Computed values

- Sc3In2N5 [I4/mmm]: PET-MAD-S 1.6 (machine-learned potential) mean atomic volume 11.9 Å3/atom
- (010) B3SbAs2 surface [Imm2], slab thickness = 10.5 Å: PBEsol calculated energy gap 0.00 eV